Calculated properties

crystal & space group & case & method & cleaving energy [J m-2] \\
\hline
ReOF2 & C2/m & sheet, 2 layers & rVV10 & 0.34 \\